Calculated properties

1. PdGa5 on 3C-SiC(001): r2SCAN meta-GGA interface energy 0.95 J/m2